[DFT-PBE] CrMo2WN4(11-20) surface (space group P-3m1), 7.0 Å thin film (remark: doubtful: it includes the strain energy of another functional's geometry): surface energy γ = 2.27 J/m²
[DFT-r2SCAN] B2 IrAl, Al_Ir^×, Ir-rich case, periodic cell with 32 atoms: E_form = 4.33 eV
[revPBE] ordered Hf0.5Zr0.5O2(010) surface (space group Cmmm), 13.8 Å thin film (remark: doubtful: it includes the strain energy of another functional's geometry): surface energy γ = 0.70 J/m²
[DFT (LDA)] zinc-blende InSb (space group F-43m) (remark: doubtful): max. Γ phonon freq. (computed cell) = 177.3 cm-1
[PBE+D3(BJ)] ordered InSe0.5S0.5 (space group R3m), two-dimensional (2D) nanosheet, number of layers: 4: cleaving energy = 0.31 J/m²
[DFT-PBEsol] ordered Sn0.25Ge0.75O2 (space group Immm), v_Ge^× (site 2 of 2), supercell size: 36 atoms: average outward breathing displacement of the defect's nearest neighbours = 0.098 Å, max. displacement of host atoms = 0.208 Å
[DFT-r2SCAN] B2AlAsSb2 (space group P3m1), (11-20) surface, 3.8 Å film: ionization potential = 5.30 eV
[DFT-PBEsol] ZrTiSi2 (space group Pmn21), neutral Zr interstitial, 32-atom cell, from the pure elements (remark: doubtful: it includes the strain energy of another functional's geometry): E_form = 4.05 eV